| Crystal | Space group | Case | Theory | Remark | Result |
|---|---|---|---|---|---|
| ordered AlSb0.125As0.875 | F-43m, no. 216 | XPS As 3d signal, reference: arsenic, in space group 166 | r²SCAN | - | core-electron binding energy (CEBE) measured from the VB top 40.13 eV; BE shift -1.57 eV; initial-state contribution to the core-level shift -2.12 eV; core-hole screening contribution to the binding energy shift 0.56 eV |
| Cd3BeS4 | I-42m, no. 121 | - | r²SCAN | - | vibrational frequency with the highest IR intensity 471 cm⁻¹; intensity of the strongest infrared line 1221 km/mol; sum of IR intensities 3082 km/mol; highest polar LO phonon frequency 518 cm⁻¹ |
| BaSb2O6 | P-31m, no. 162 | - | r²SCAN | - | slope of E_g(T) at T = 300 K -1.15 meV/K; energy gap shift due to zero-point motion -564 meV; vibrational correction to the energy gap at 300 K including zero-point motion -770 meV; change in band gap from 0 to 300 K -206 meV; average electronic dielectric constant 3.20 |
| CaHf(BO3)2 | R-3, no. 148 | conduction-band electrons | HSE06 + SOC | - | thermopower S with 1e+18 carriers/cm³ at 900 K -778 μV/K; thermopower S with 1e+19 carriers/cm³ at 900 K -580 μV/K; thermopower S with 1e+20 carriers/cm³ at 900 K -382 μV/K; thermopower S with 1e+21 carriers/cm³ at 900 K -187 μV/K |
| Be2SiO4 | R-3, no. 148 | temperature: 600 K | r²SCAN | - | cubic force at classical thermal amplitudes (% of harmonic) 18; % of heat-carrying phonon scattering from 4ph processes 6; off-diagonal contribution to lattice thermal conductivity in percent 6 |
| Y3ScO6 | R-3, no. 148 | - | r²SCAN | - | fixed-lattice el-ph contribution to dE_g/dT at 300 K -0.79 meV/K; fixed-lattice el-ph contribution to ΔE_g(ZPR) -531 meV; constant-volume vibrational band-gap renormalisation at 300 K -654 meV |
| ordered GeTe0.8Se0.2 | I4/mmm, no. 139 | - | r²SCAN+rVV10 | has imaginary modes | most imaginary phonon frequency -118 cm⁻¹ |
| ErBi2O4I | P4/mmm, no. 123 | temperature: 600 K | r²SCAN | - | median speed of heat-carrying phonons along the highest-κ direction 1.7 km s⁻¹; median τ_ph (heat carriers, highest-κ direction) 3.6 ps |